Computed values

HSE12s predicts that Pd3Sn (I4/mmm) has a density of states within about 0.4 eV of the Fermi energy of 0.282 states/eV per atom.
r²SCAN gives a Co-for-Pt substitution (Co_Pt) (site 4 of 5) in Cu3Pt5 (No. 1) (1-in-15 replacement) a density of states within about 0.4 eV of the Fermi energy of 0.770 states/eV per atom, a spin polarization near E_F of -5.51 %, a total spin magnetic moment of the cell of 3.08 μB and a largest atomic spin magnetic moment of 2.253 μB.
r²SCAN predicts that a Cu-for-Ag substitution (Cu_Ag) (next to 9 Ag and 5 Sc) in Ag3Sc2 (No. 139) (1-in-15 replacement) has a density of states within about 0.4 eV of the Fermi energy of 0.624 states/eV per atom.
r2SCAN+SOC predicts that Au substituting for Pd (site 3 of 4) in WPd9Zn2 (P4/mmm) (2.78% Au) has a density of states within about 0.4 eV of the Fermi energy of 0.601 states/eV per atom.